Q: What does ωB97M-V//ωB97X-D3(BJ) give for the gas-phase dissociation YCl2(NMe2)⁻ → YCl(NMe2)⁻ + Cl (remark: not checked against measurements)?
A: The dissociation energy at 0 K is 5.33 eV.

Task: estimate the DFT-r2SCAN result for α-Ga2O3 (R-3c) containing 1.3×10²¹ cm⁻³ substitutional Ge on Ga sites (3.12% site fraction) (neutral dopants in a periodic supercell, undoped r2SCAN lattice parameters, without SOC) (remark: the same calculation in HSE06 missed its lab check).
Answer: calculated change in the band gap (undoped host with as many electrons in jellium) -0.018 eV, optical effective mass (undoped host with as many electrons in jellium) 0.437 m_e and unscreened plasma energy (undoped host with as many electrons in jellium) 2.02 eV

Task: estimate the harmonic transition-state theory on rev-vdW-DF2 result for O2* → 2 O* on CH2CHCH2-precovered Ir(211) (1.8 CH2CHCH2/nm²) (slab cell with a surface area of 1.09 nm²) (remark: this method missed its lab check on clean surfaces' barriers; any barrier to entering the layer is left out; no saddle was found on the path).
Answer: log10 of the reaction probability per collision from the gas (300 °C, if the layer doesn't block it) 0.0

Q: What does DFT-HSE06 give for Sc on Zr's site in monoclinic ZrO2 in P21/c (charge +1, spin 1, about C1 symmetry) (remark: a lower, rearranged state exists)?
A: The net spin on all the O atoms is 2.07 electrons, the net spin on all the Sc atoms is -0.01 electrons and the net spin on all the Zr atoms is -0.06 electrons.

Q: What does DFT-HSE06 give for C on Ge's site next to C on Ge's site in diamond-cubic Ge in Fd-3m (net spin 0 μB at charge 0 and 1 μB at charge -1) (remark: a lower electronic state was found; the pair isn't bound at some charges; one vibration describes it poorly; such values missed their lab check)?
A: The Huang Rhys factor (charge 0, from the geometry of charge -1) is 15, the effective phonon energy (charge 0, along the 0/-1 configuration coordinate) is 51 meV and the effective phonon energy (charge -1, along the 0/-1 configuration coordinate) is 14 meV.

Task: estimate the HSE06 ΔSCF on r²SCAN+rVV10 geometries result for a surface Zn atom (bonded to 3 O, and to O of the adsorbate; 1.2 Å below the adsorbate-free surface's top heavy atom) beside the adsorbed product of the step O-SnCl3* + H2O → O-SnCl2(OH)* + HCl (earlier: SnCl4 binds at O-H and loses Cl as HCl) on hydroxylated w-ZnO(0001) with a bridging OH coverage of 5.6 nm⁻² (surface coverage 0.92 nm⁻²) (remark: its lab check passed, but had no case like this; the slab has an unscreened polarization field; the slab's own field lowers the top's lines by roughly 0.2 eV against the substrate's; the product may have lower forms).
Answer: core-level Zn 2p3/2 binding-energy shift (relative to the substrate's own line) 0.32 eV

Task: estimate the DD-PBE0 on HSE06 geometries result for B_Ga-Mn_Ga in alpha-gallium(III) nitride (charge 0, spin 2, about C1 symmetry, nucleus: Ga with 4 N at 1.95 to 1.96 Å, 3.18 Å from the atom with the most spin) (remark: the isotropic part lacks core polarization).
Answer: isotropic ⁶⁹Ga hyperfine coupling a 13.6 MHz and axial ⁶⁹Ga hyperfine coupling b (A∥ = a + 2b) 0.74 MHz

Task: estimate the HSE06 ΔSCF on r²SCAN+rVV10 geometries result for a surface Hf atom (bonded to 4 O and 2 F, and to F of the adsorbate; 1.1 Å below the adsorbate-free surface's top heavy atom; one of 2 alike) beside reacted hexafluorobutadiene (split into C4F5 (on Hf and O) and F (on Hf)) on fluorinated (001) surface of monoclinic HfO2 with a bridging F coverage of 7.6 nm⁻² (surface coverage 0.95 nm⁻²) (remark: its lab check passed, but had no case like this; one of several forms of this termination; the surface is metastable, as it has a lower form; other products may be lower; less sure for a transition metal in a compound).
Answer: core-level Hf 4f7/2 binding-energy shift (relative to the substrate's own line) 0.17 eV

Task: estimate the r²SCAN+rVV10 result for the band of the Al-O stretch of OH bonded to Al (one mode per cell) at the reacting site after the step Al-O-H* + HfCl4 → Al-O-HfCl3* + HCl (earlier: AlMe3 monomer binds at O-H and loses Me as CH4, then H2O replaces the grafted group's Me with OH, releasing CH4 (twice)) on α-cristobalite SiO2(101) surface with 4.9 single silanol groups per nm² (1.6 nm² per periodic cell) (remark: not checked against measurements; the product may have lower forms; less sure, as it couples to atoms that were held).
Answer: infrared intensity (per cell, field normal to the surface) 33 km/mol

Q: What does binary-encounter-Bethe (BEB) theory on G0W0 levels//ωB97X-D3(BJ) give for gaseous CF2ICF2I (name: tetrafluoro-1,2-diiodoethane) (remark: not checked against measurements)?
A: The electron-impact ionization rate coefficient (Maxwellian electrons, kT = 2 eV) is 4.8e-16 m³/s, the electron-impact ionization rate coefficient (Maxwellian electrons, kT = 3 eV) is 3.8e-15 m³/s, the electron-impact ionization rate coefficient (Maxwellian electrons, kT = 5 eV) is 2.4e-14 m³/s and the electron-impact ionization rate coefficient (Maxwellian electrons, kT = 10 eV) is 1.2e-13 m³/s.

Task: estimate the harmonic transition-state theory on optB88-vdW//rev-vdW-DF2 result for CH3CH(CH3)OH* → CH3C(CH3)OH* + H* on Mo(110) already carrying 5.3 × 10¹⁴ Br adatoms/cm² (slab cell with a surface area of 1.12 nm²) (remark: the same calculation in rev-vdW-DF2 missed its lab check on clean surfaces' barriers; the layer rearranges into a higher form than its reference, and a lower one may exist; may be too fast, as any rise to the separated fragments isn't counted).
Answer: log10 of the forward rate constant in s⁻¹ (200 °C) -0.8, log10 of the forward rate constant in s⁻¹ (300 °C) 1.5, log10 of the forward rate constant in s⁻¹ (400 °C) 3.2 and log10 of the reaction probability per collision from the gas (300 °C, if the layer doesn't block it) -8.6

Task: estimate the PBEsol on r²SCAN geometries result for interstitial La in amorphous Cu50Zr50 (relaxation started from the biggest holes in the network, averaged over sites) (remark: the same calculation in r2SCAN missed its lab check; a learned potential made the glass; single hops understate the barrier to diffusion).
Answer: barrier of the easiest single hop 1.46 eV

Task: estimate the DFT-HSE06 result for a Re_Mg center in MgO (magnesia) in Fm-3m (net magnetization 2 μB (q = +3), 3 μB (q = +2)) (remark: such values missed their lab check).
Answer: relaxation energy (charge +3, from the geometry of charge +2) 1.16 eV, Huang Rhys factor (charge +3, from the geometry of charge +2) 14, effective phonon energy (charge +3, along the +3/+2 configuration coordinate) 79 meV, relaxation energy (charge +2, from the geometry of charge +3) 1.21 eV, Huang Rhys factor (charge +2, from the geometry of charge +3) 15 and effective phonon energy (charge +2, along the +3/+2 configuration coordinate) 76 meV

Task: estimate the HISS + transition-state theory with r²SCAN prefactors result for vacant O site in amorphous In–Ga oxide (In:Ga = 1:2) (site-averaged) (remark: a learned potential made the glass; not checked against measurements; in r2SCAN it would probably ionise first at most sites; a larger cell would probably lower r2SCAN's barrier at most sites).
Answer: log10 of the lowest-barrier hop's rate per second (charge 0, the vacancy moves, at 100 °C) -13.2, log10 of the lowest-barrier hop's rate per second (charge 0, the vacancy moves, at 250 °C) -5.6 and log10 of the lowest-barrier hop's rate per second (charge 0, the vacancy moves, at 400 °C) -1.3

Q: What does DFT-r2SCAN give for one added atom of tungsten in Pd2Si (palladium silicide) in P-62m (on a Pd site, having kicked out the Pd atom)?
A: The Bader charge of W is 0.54 e, the magnetic moment of W is 0 μB, the relaxation volume is 21.0 Å³, the shortest W-Si distance is 2.47 Å and the shortest W-Pd distance is 2.82 Å.

Q: What does LAK on r²SCAN geometries give for an O atom (bonded to 4 Zn; 3.53 Å from the defect) at an O vacancy (charge +2; the missing O was bonded to 2 Ga and 2 Zn; nearest metals Zn at 2.1 Å, Ga at 2.5 Å, Ga at 2.6 Å, Ga at 2.6 Å and Zn at 2.7 Å) in non-crystalline Ga-Zn oxide of metal composition Ga:Zn = 1:2 (remark: such values missed their lab check; a learned potential made the glass)?
A: The quadrupole coupling C_Q of ¹⁷O is 1.98 MHz.

Q: What does r²SCAN with HSE06 band edges give for a Bi_Be center in α-beryllia (growth conditions chosen to minimise the dopant's formation energy, chemical potentials of 0 eV (Bi) and -3.81 eV (Be) referenced to the elements) (remark: not converged with the cell's size; an unsure finite-size correction; not checked against measurements)?
A: The formation energy with Fermi level at valence band top (charge +3) is -0.23 eV, the formation energy with Fermi level at valence band top (charge +2) is 0.81 eV, the formation energy with Fermi level at valence band top (charge -3) is 32.04 eV and the formation energy with Fermi level at valence band top (charge -4) is 41.29 eV.

Task: estimate the HISS result for a Si monovacancy near the interface between Al2O3 and Si(001) (3.0 Å into the Si from interface 2, the lower (001) face of Si against Al2O3, at a site bonded to 4 Si, Fermi level at the VBM of Si, against Si) (remark: one site in one model; a broken-symmetry spin state; not checked against measurements).
Answer: formation energy (charge 0) 4.64 eV

Q: What does transition-state theory with Eckart tunneling on PBE0-D3(BJ)//ωB97X-D3(BJ) give for the gas-phase conversion of Ti(CH3CH(CH3)O)4 to Ti(CH3CH(CH3)O)3(SiH3) by Si2H6 with elimination of SiH3OCH(CH3)2 (remark: not checked against measurements)?
A: The log10 of the rate constant in cm³ molecule⁻¹ s⁻¹ (100 °C, high-pressure limit) is -29.3, the log10 of the rate constant in cm³ molecule⁻¹ s⁻¹ (200 °C, high-pressure limit) is -26.5, the log10 of the rate constant in cm³ molecule⁻¹ s⁻¹ (300 °C, high-pressure limit) is -24.6 and the log10 of the rate constant in cm³ molecule⁻¹ s⁻¹ (400 °C, high-pressure limit) is -23.3.

Task: estimate the optB88-vdW//rev-vdW-DF2 result for atomic Br adsorbed on Si-terminated tetragonal MoSi2(112) precovered with 6.5 Br per nm² (1.24 nm² cell) (remark: the same calculation in rev-vdW-DF2 missed its lab check on clean surfaces; the surface itself rearranges; the layer has a lower arrangement that the search missed).
Answer: adsorption energy (negative if bound) -2.76 eV and change in adsorption energy from the clean surface (positive if weaker) 0.49 eV

Q: What does DFT-PBEsol give for the band of the antisymmetric Al-N stretch of NH bonded to three Al (2 modes per cell) at the reacting site before the step O-H* + MoO2Cl2 → O-MoO2Cl* + HCl on AlN(10-10), with one OH on each top Al and one H on each top N (0.9 nm² cell) (remark: not checked against measurements; less sure, as it couples to atoms that were held; rough, from few k-points)?
A: The infrared intensity (per cell, summed over both in-plane directions) is 260 km/mol.

Q: What does DFT-r2SCAN give for an O atom (bonded to 3 Ga; 2.87 Å from the defect) at an O vacancy holding one H (charge +1; as H on metal; the missing O was bonded to 2 Ga and 2 Zn; nearest metals Zn at 1.9 Å, Ga at 1.9 Å, Zn at 2.4 Å, Ga at 2.4 Å and Zn at 3.4 Å) in non-crystalline Ga-Zn oxide of metal composition Ga:Zn = 2:1 (remark: not checked against measurements; a learned potential made the glass; without the cell's charged background, about 0.2 eV higher per unit of positive charge; with the core hole its sign may differ)?
A: The initial-state O 1s binding-energy shift (relative to its element's mean in the defect-free film) is 0.62 eV and the initial-state O 1s binding-energy shift (relative to the same atom without the defect) is 0.16 eV.

Q: What does G0W0@ωB97X-D3(BJ)//ωB97X-D3(BJ) give for gaseous PhCN (name: benzonitrile)?
A: The binding energy of occupied level 7 (counted from the highest, with levels of like energy grouped) is 13.6 eV, the binding energy of occupied level 8 (counted from the highest, with levels of like energy grouped) is 13.9 eV, the binding energy of occupied level 9 (counted from the highest, with levels of like energy grouped) is 15.3 eV, the binding energy of occupied level 10 (counted from the highest, with levels of like energy grouped) is 15.7 eV, the binding energy of occupied level 11 (counted from the highest, with levels of like energy grouped) is 16.1 eV and the binding energy of occupied level 12 (counted from the highest, with levels of like energy grouped) is 17.1 eV.

Task: estimate the DFT-HSE06 result for N-on-O substitution near the SiO2/polar GaN interfaces (SiO2/GaN interface #2 (N-polar, (000-1)), 6.0 Å on the amorphous SiO2 side, bonded to 2 Si) (remark: one site in one model; includes a wider rearrangement of the stack; not converged with the cell's size; this method missed its lab check).
Answer: transition level above valence band of GaN (+2/0) 1.31 eV, transition level below conduction band of GaN (+2/0) 1.90 eV, transition level above valence band of amorphous SiO2 (+2/0) 2.33 eV and transition level below conduction band of amorphous SiO2 (+2/0) 5.14 eV